Calculated properties

monoclinic Ca2N2F in C2/c, in the Ba2N2F lattice; r²SCAN; lowest q = 0 optical phonon frequency ν_opt (minus sign if imaginary) 24.85 cm^-1
V2Se in P4/nmm; r²SCAN+D3(BJ); lowest q = 0 optical phonon frequency ν_opt (minus sign if imaginary) 44.33 cm^-1
orthorhombic AlInPSb in Pmm2, in the InGaPSb lattice; PET-OMat-S (machine-learned potential); lowest q = 0 optical phonon frequency ν_opt (minus sign if imaginary) 34.90 cm^-1
rhombohedral Au6SrF8 in R-3; GGA-PBEsol; lowest q = 0 optical phonon frequency ν_opt (minus sign if imaginary) -122.3 cm^-1